Computed values

Calculations on the (111) surface of Pt5Al3 (space group Cmmm) with r2SCAN yield a surface energy γ of 1.81 J/m².
Calculations on Ni$_{5}$N (space group No. 65) with r2SCAN (remark: the magnetic order is undecided) yield a largest site-resolved magnetic moment of 0.88 Bohr magnetons, a volume magnetization μ$_{0M}$ of 0.00 T, a modulus of the electron spin polarization P(E$_{F}$) of 0.00 % and a ferromagnetic stabilization energy relative to the lowest competing magnetic order of -1 meV per magnetic atom.
Calculations on NaScSnO4 (space group Pmc21) with r2SCAN yield a shear modulus G of 72 GPa and a Young's modulus of 182 GPa.
With r2SCAN, we obtain for BaRuO$_{3}$ (barium ruthenate) (space group No. 143) a surface energy weighted by Wulff facet area fractions of 0.75 J/m² and a flatness of the Wulff construction of 1.
Calculations on SnAs2O7 (space group P21) with r2SCAN yield a formation energy from the elements of -1.45 eV atom⁻¹.
Calculations on CaY5RuIr3Ge2Si4 (space group Cm) with r2SCAN yield a bulk modulus B$_{0}$ of 110 GPa.
Calculations on the (11$\bar{2}$3) face of Be$_{4}$BPS$_{4}$ (space group No. 160) with r2SCAN (remark: may be polar) yield a surface energy γ of 1.03 J/m².
Calculations on Cu$_{2}$TaO$_{4}$ (space group No. 2) with r2SCAN+U+rVV10 yield a theoretical density of 7.84 g/cm3 and an energy above the convex hull of competing phases of 77 meV atom⁻¹.
Calculations on ScZr$_{6}$Sn$_{2}$N$_{6}$ (space group No. 166) with r2SCAN yield a shear modulus G of 101 GPa and a Young's modulus of 254 GPa.
With HSE06+D3, we obtain for Rb$_{2}$BaOTe (space group No. 19) a calculated direct gap E$_{g}$^dir of 2.87 eV and a theoretical density of 4.81 g/cm3.
With r2SCAN, we obtain for Ba2CaZrH2O4 (space group P4/mmm) a theoretical density of 5.01 g/cm3, an energy above the convex hull of competing phases of 59 meV atom⁻¹ and an atomisation energy per atom of 5.36 eV atom⁻¹.
Calculations on a neutral vacancy on the N sublattice in Na$_{6}$WN$_{4}$ (space group No. 137) with r2SCAN yield a net magnetic moment of the vacancy supercell relative to the pristine supercell of 1 Bohr magnetons.
Calculations on the (0001) face of Zr$_{9}$C$_{6}$As$_{4}$ (space group No. 166) with r2SCAN yield an E$_{vac}$ − E$_{F}$ of 5.82 eV.
Calculations on Cu3Ga4Se8 (space group P-4) with RPBE (remark: relaxed again to a volume 10% larger than its try's) yield a H adsorption energy (RPBE) of -0.53 eV, a RPBE-calculated adsorption energy E$_{ads}$ for OH of 0.51 eV and a ΔE(*H) − ΔE(*OH) (GGA-RPBE) of -1.04 eV.
Calculations on Ti$_{2}$TaAu$_{3}$C$_{2}$ (space group No. 166) with r2SCAN yield a theoretical density of 12.98 g/cm3, an energy above the convex hull of competing phases of -7 meV atom⁻¹, an atomisation energy per atom of 6.00 eV atom⁻¹ and a N(E$_{F}$) of 0.31 per eV per atom.
With r2SCAN, we obtain for CaNd$_{2}$Os$_{3}$Si$_{9}$ (space group No. 65) a volume of 18.9 Å³ per atom.
Calculations on LiSr$_{2}$TcO$_{6}$ (space group No. 87) with HSE06 yield a calculated bandgap of 2.27 eV.
With r2SCAN, we obtain for MoOsIr$_{2}$ (space group No. 63) a theoretical density of 19.41 g/cm3, an energy above the convex hull of competing phases of -16 meV atom⁻¹, an atomisation energy per atom of 7.31 eV atom⁻¹ and a N(E$_{F}$) of 0.46 per eV per atom.
With r2SCAN+rVV10, we obtain for AuGaS$_{2}$ (space group No. 72) a net spin moment of 0.00 μ_B/atom.
With HSE06, we obtain for LaOSe (space group No. 64) a calculated bandgap of 1.39 eV.
With r2SCAN+U, we obtain for Na3Fe3Te2O12 (space group Ia-3d) a shear modulus G of 51 GPa and a Young's modulus of 130 GPa.
With HSE06, we obtain for CaMgMo$_{2}$O$_{8}$ (space group No. 12) a calculated bandgap of 5.84 eV.
Calculations on Nb2VC3 (space group P4/nmm) with PBEsol yield a net spin moment of 0.00 μ_B/atom.
Calculations on Mg$_{8}$TiHg$_{6}$Zn (space group No. 25) with r2SCAN yield a bulk modulus B$_{0}$ of 58 GPa.
With r2SCAN+rVV10, we obtain for Ca$_{3}$Mg$_{2}$Te$_{5}$ (space group No. 194) a bulk modulus B$_{0}$ of 45 GPa.
Calculations on Li$_{4}$Mn$_{3}$Si$_{2}$ (space group No. 6) with PBEsol yield a formation energy from the elements of 0.10 eV atom⁻¹.
Calculations on Hf$_{2}$CO$_{2}$ (space group No. 164) with r2SCAN+rVV10 yield a formation energy from the elements of -2.61 eV atom⁻¹.
With r2SCAN, we obtain for LiCuAl2S4 (space group P21) a volume of 19.0 Å³ per atom.
With r2SCAN, we obtain for AlV$_{2}$O$_{4}$ (space group No. 227) a surface energy weighted by Wulff facet area fractions of 1.99 J/m², a crystal elongation from the Wulff construction of 1 and a formation energy at a particle size of 5 nm of -2.675 eV atom⁻¹.
Calculations on In$_{4}$As$_{3}$P (space group No. 215) with r2SCAN+rVV10 yield a theoretical density of 5.41 g/cm3, an energy above the convex hull of competing phases of 3 meV atom⁻¹ and an atomisation energy per atom of 3.27 eV atom⁻¹.
With the study of doping limits (r2SCAN, against HSE06's band edges), we obtain for CuPN2 (space group I-42d) a p-type doping limit above the VBM of -1.37 eV, an n-type doping limit below the conduction band minimum of 2.32 eV and a larger of the doping-limit offsets E$_{C}$ − E$_{lim}$(n) and E$_{lim}$(p) − E$_{V}$ of 2.32 eV.
With HSE06, we obtain for Mg$_{4}$Zn$_{2}$As$_{3}$N$_{9}$ (space group No. 36) a volume of 11.8 Å³ per atom.